CsNdO<sub>2</sub> [I4<sub>1</sub>/amd]; MACE-MPA-0 (machine-learned potential); lowest Γ-point phonon frequency excluding acoustic modes (imaginary reported as negative): -267.1 cm^-1
Si<sub>5</sub>CGe<sub>4</sub> [Imm2], under biaxial strain of +1% in the (001) plane; MACE-MPA-0 (machine-learned potential); lowest Γ-point phonon frequency excluding acoustic modes (imaginary reported as negative): 73.24 cm^-1
Na6PBi [P-6m2], +2.25% biaxial strain in the (0001) plane; PBEsol; lowest Γ-point phonon frequency excluding acoustic modes (imaginary reported as negative): 49.85 cm^-1
LaIrSi3 [I4mm]; PBEsol; lowest Γ-point phonon frequency excluding acoustic modes (imaginary reported as negative): 115.7 cm^-1
ZnN<sub>4</sub>H<sub>8</sub>Br<sub>2</sub> [C2/m]; PET-MAD-S 1.6 (machine-learned potential); lowest Γ-point phonon frequency excluding acoustic modes (imaginary reported as negative): 46.99 cm^-1
rutile-type VF<sub>2</sub>, under biaxial strain of +0.5% in the (001) plane; PBE+U; lowest Γ-point phonon frequency excluding acoustic modes (imaginary reported as negative): 60.01 cm^-1
ordered Cs<sub>0.5</sub>Li<sub>0.5</sub>Te [P6<sub>3</sub>/mmc], 1.5 GPa; SevenNet-0+D3(BJ) (machine-learned potential) (remark: doubtful: it relaxed to a cell whose proportions differ from the given one's by over 8%); lowest Γ-point phonon frequency excluding acoustic modes (imaginary reported as negative): 13.26 cm^-1
ordered Na<sub>0.5</sub>Li<sub>0.5</sub>BiO<sub>3</sub> [R3]; MACE-MPA-0 (machine-learned potential); lowest Γ-point phonon frequency excluding acoustic modes (imaginary reported as negative): 118.7 cm^-1
α′-Ag<sub>3</sub>In; optB88-vdW; lowest Γ-point phonon frequency excluding acoustic modes (imaginary reported as negative): 91.68 cm^-1
ordered Cs<sub>0.5</sub>Na<sub>0.5</sub>F [R-3m], under biaxial strain of +0.5% in the (0001) plane; PBE; lowest Γ-point phonon frequency excluding acoustic modes (imaginary reported as negative): 68.10 cm^-1; average high-frequency dielectric constant: 2.229; directionally averaged long-wavelength refractive index: 1.493; birefringence n<sub>∥</sub> − n<sub>⊥</sub> relative to the optic axis: -0.024
AuB<sub>3</sub>As<sub>3</sub> [Pm]; PET-MAD-S 1.6 (machine-learned potential); lowest Γ-point phonon frequency excluding acoustic modes (imaginary reported as negative): -100.1 cm^-1
RuAl<sub>5</sub> [Amm2]; MACE-MPA-0 (machine-learned potential); lowest Γ-point phonon frequency excluding acoustic modes (imaginary reported as negative): 96.80 cm^-1
Ge3N4 [I-43d]; PBEsol; lowest Γ-point phonon frequency excluding acoustic modes (imaginary reported as negative): 143.5 cm^-1; average high-frequency dielectric constant: 5.821
BiSc<sub>2</sub>F<sub>9</sub> [Cmmm], lattice fixed to that of YSc<sub>2</sub>F<sub>9</sub>; PBEsol; lowest Γ-point phonon frequency excluding acoustic modes (imaginary reported as negative): -201.2 cm^-1; average high-frequency dielectric constant: 2.425; directionally averaged long-wavelength refractive index: 1.557
InCuAl<sub>2</sub>O<sub>4</sub> [P-6m2], lattice fixed to that of InCuGa<sub>2</sub>O<sub>4</sub>; PET-OMAD-S (machine-learned potential); lowest Γ-point phonon frequency excluding acoustic modes (imaginary reported as negative): 68.19 cm^-1
wurtzite AlP, under biaxial strain of -1.2% in the (11-20) plane; LDA; lowest Γ-point phonon frequency excluding acoustic modes (imaginary reported as negative): 95.02 cm^-1